DFT results

Compound	Symmetry	Functional	Result
TaMgN2	P6_3/mmc	r2SCAN	crystal density 9.37 g cm⁻³; energy relative to competing phases 68 meV atom⁻¹; E_coh 6.11 eV/atom; total density of states (TDOS) at E_F 0.22 per eV per atom
MgAl2S4 (magnesium thioaluminate)	R-3m	r2SCAN+rVV10	crystal density 2.39 g cm⁻³; energy relative to competing phases 38 meV atom⁻¹; E_coh 4.46 eV/atom
Cu2Rh2Sb	R-3m	r2SCAN+rVV10	crystal density 10.57 g cm⁻³; E_coh 4.66 eV/atom; total density of states (TDOS) at E_F 0.611 per eV per atom
Al7AgCa2	P4mm	PBEsol	crystal density 3.09 g cm⁻³; total density of states (TDOS) at E_F 0.23 per eV per atom
half-Heusler CuMgSb	-	PBEsol	crystal density 5.95 g cm⁻³; total density of states (TDOS) at E_F 0.14 per eV per atom
GaInS3	R3m	r2SCAN+rVV10	crystal density 4.25 g cm⁻³; energy relative to competing phases 21 meV atom⁻¹; E_coh 3.76 eV/atom
Be3Co	P6_3/mmc	r2SCAN	crystal density 4.37 g cm⁻³; energy relative to competing phases 39 meV atom⁻¹; E_coh 4.22 eV/atom; total density of states (TDOS) at E_F 0.41 per eV per atom
SnIn4	I4/m	PBEsol	crystal density 7.44 g cm⁻³; total density of states (TDOS) at E_F 0.46 per eV per atom